{"compound": "the gas-phase dissociative ionization e⁻ + SnClI2 → SnI2⁺ (rearranged) + Cl + 2 e⁻", "method": "ωB97M-V//ωB97X-D3(BJ)", "remark": "not checked against measurements", "thermodynamic threshold (T = 0 K) [eV]": 10.88}
{"compound": "Y2ReC2", "space_group": "Pnma", "system": "r2SCAN structure, axes b < a < c", "method": "r²SCAN + Boltzmann transport with a constant mean free path", "remark": "this method missed its lab check; the mean Hall coefficient's sign depends on the scattering that is assumed; the bands' parts of the mean Hall coefficient nearly cancel, so unequal scattering could change even its sign", "295 K ordinary Hall coeff. (low field, B along a, − for electrons, + for holes) [×10⁻¹⁰ m³/C]": -3.54, "ordinary low-field Hall coefficient RH for B ∥ b at 295 K (negative for electrons) [×10⁻¹⁰ m³/C]": 12.9, "low-field ordinary Hall coefficient RH at 295 K for B ∥ c [×10⁻¹⁰ m³/C]": -5.84, "direction-averaged ordinary low-field Hall coefficient RH at 295 K (negative for electrons) [×10⁻¹⁰ m³/C]": 1.17}
{"compound": "vacuum-separated ZrO2 (111) slab containing 5 cation planes and constructed from the non-centrosymmetric orthorhombic structure (space group Pca2_1)", "system": "polar axis c, with 3 HCl taken up on each face per 46 Å² cell", "method": "r²SCAN+rVV10", "remark": "not checked against measurements; includes the effect of the field from its faces' net charge; it may have no barrier to the lower form; only metastable", "slab energy in excess of the bulk crystal and free HCl at 0 K, divided by the total area of both surfaces [J/m^2]": -0.017, "ΔE vs. bulk m-phase (P21/c) and free HCl at 0 K [meV per cation]": 30.0, "reaction energy per HCl taken up by the bare film (negative if exothermic) [eV]": -1.528, "E − E_min (E_min: lowest energy found for this film) [meV per cation]": 5}
{"compound": "amorphous In-Ga-Zn oxide (In:Ga:Zn = 3:2:1)", "system": "10 O atoms (those within 4 Å of the defect) at an O vacancy (charge +2; the missing O was bonded to 3 In and 1 Ga; nearest metals In at 2.1 Å, In at 2.5 Å, In at 2.5 Å, Ga at 2.8 Å and Ga at 3.7 Å)", "method": "DFT-r2SCAN", "remark": "not checked against measurements; a learned potential made the glass; without the cell's charged background, about 0.2 eV higher per unit of positive charge", "mean O 1s binding energy shift in the initial-state approximation, relative to the same atoms without the defect [eV]": -0.03}
{"compound": "bare W(110)", "system": "ordered monolayer of the thiol C11H24S (R-SH → RS* + ½ H2, R = undecyl), 4.04 molecules per nm², 2 per cell", "method": "rev-vdW-DF2", "remark": "this kind of calculation missed its lab check", "z_max(molecules) − z_max(uncoated surface), excluding H atoms [Å]": 12.6}
{"compound": "gas-phase reaction WO(OH)2⁻ → W(OH)2 + O⁻", "method": "ωB97M-V//ωB97X-D3(BJ)", "remark": "not checked against measurements; a ground state's spin is unsure", "energy change on dissociation at 0 K [eV]": 6.72}
{"compound": "low-density amorphous InGaZnO4 (4.75 g/cm³)", "system": "Ga atom (bonded to 3 O; to 4 O without the defect; 1.74 Å from the defect) at an O vacancy (charge 0; the missing O was bonded to 2 In and 1 Ga; nearest metals In at 1.7 Å, Ga at 1.7 Å, In at 1.8 Å, Zn at 3.4 Å and In at 3.8 Å)", "method": "DFT-r2SCAN", "remark": "not checked against measurements; a learned potential made the glass; with the core hole its sign may differ", "initial-state Ga 1s core-level binding energy shift relative to the Ga average in the defect-free film [eV]": 0.54, "defect-induced initial-state shift in the Ga 1s binding energy of the same atom [eV]": 0.78}
{"compound": "α-cristobalite SiO2(101) with 4.9 single silanols per nm²", "system": "surface O atom (bonded to Si, and to Ga of the adsorbate; accepting an H bond from O; 0.4 Å below the adsorbate-free surface's top heavy atom) beside reacted Ga(NMe2)3 (turned into C6H19GaN3 (with H from the slab, on O)), coverage 0.61 per nm²", "method": "r²SCAN ΔSCF on r²SCAN+rVV10 geometries", "remark": "its lab check passed, but had no case like this; other products may be lower", "O 1s core-electron binding energy (CEBE) from the adsorbate-free substrate's vacuum level on a scale anchored to one measured line [eV]": 536.87, "O 1s BE shift from the substrate signal [eV]": -1.10, "initial-state contribution to the O 1s core-level shift relative to the substrate peak [eV]": -0.53, "final-state component of the O 1s CLS (referenced to the substrate line) [eV]": -0.57}
{"compound": "gaseous CoCl(SMe2)", "system": "name: chloro(dimethyl sulfide)cobalt", "method": "ωB97M-V//ωB97X-D3(BJ)", "remark": "not checked against measurements; a ground state's spin is unsure", "EA (adiabatic, anion made up of loosely associated fragments) [eV]": 0.67}
{"compound": "gaseous bis(1-dimethylamino-2-methyl-2-propoxo)nickel (Ni(dmamp)2)", "system": "N atom (bonded to 3 C and Ni; one of 2 alike), isolated molecule", "method": "PBEsol ΔSCF on r²SCAN+rVV10 geometries", "remark": "its lab check passed, but lacked some of these elements", "N 1s ionization potential (IP, relative to vacuum, aligned to one experimental line) [eV]": 405.59, "nitrogen 1s core-electron binding energy shift (ΔCEBE) from N bonded to 3 H in gaseous NH3 [eV]": 0.07}
{"compound": "YF3(010)", "system": "reaction Y* + 3 F* + 3 Si(CH3)3(OCH3)(g) → Y vacancy + Y(OCH3)3(g) + 3 SiF(CH3)3(g) at a top Y atom (originally bonded to 8 F), 1.66 nm² cell", "method": "ωB97M-V//r²SCAN+rVV10", "remark": "r2SCAN+rVV10 missed its lab check on which materials etch", "ΔE_rxn per atom removed (overall reaction) [eV]": 6.84}
{"compound": "the gas-phase reaction Pb(NMe2) → Pb + NMe2", "method": "a collision-limit estimate on PBE0-D3(BJ)", "remark": "not checked against measurements; spin-orbit coupling is treated only roughly", "log10 k∞ (s⁻¹), upper bound, 200 °C": 1.2, "log10 k∞ (s⁻¹), upper bound, 300 °C": 3.7, "log10 k∞ (s⁻¹), upper bound, 400 °C": 5.5}